Simulation summary

amorphous InGaZnO4 cooled from the melt at 270 K/ps, O atom (bonded to 1 Ga and 3 Zn; 2.72 Å from the defect) at an O vacancy holding one H (charge +1; as H on metal; the missing O was bonded to 2 In and 2 Zn; nearest metals Zn at 1.8 Å, Zn at 1.8 Å, In at 2.6 Å, In at 2.7 Å and Ga at 2.8 Å) by LAK on r2SCAN geometries (remark: such values missed their lab check; a learned potential made the glass; the sign means little, as η is near 1) → ¹⁷O quadrupolar coupling constant C_Q -2.70 MHz